1. La2AlRhO6 [Pmc21]: TASK theoretical TASK lowest direct band gap minus fundamental band gap 0.00 eV
2. AlO3Y [Pnma]: TASK theoretical TASK lowest direct band gap minus fundamental band gap 0.00 eV
3. forsterite (Mg2SiO4) [Pnma]: TASK theoretical TASK lowest direct band gap minus fundamental band gap 0.00 eV
4. BN [F-43m]: TASK theoretical TASK lowest direct band gap minus fundamental band gap 4.91 eV
5. GeSi4C5 [I-4]: TASK theoretical TASK lowest direct band gap minus fundamental band gap 0.62 eV
6. Al2CaMgN6Si2 [P21]: TASK theoretical TASK lowest direct band gap minus fundamental band gap 0.06 eV
7. AlHfN4Ta [P21/c]: TASK theoretical TASK lowest direct band gap minus fundamental band gap 0.56 eV
8. GaInMg3O6 [R3m]: TASK theoretical TASK lowest direct band gap minus fundamental band gap 0.10 eV
9. AlGaGeO5 [P21/c]: TASK theoretical TASK lowest direct band gap minus fundamental band gap 0.02 eV
10. BaGaLiMgN4Si [I41/a]: TASK theoretical TASK lowest direct band gap minus fundamental band gap 0.09 eV
11. AlBe3CuO5 [P63mc]: TASK theoretical TASK lowest direct band gap minus fundamental band gap 0.00 eV
12. Sr2Ni2ScO4Cl2F [Cmcm]: TASK theoretical TASK lowest direct band gap minus fundamental band gap 0.12 eV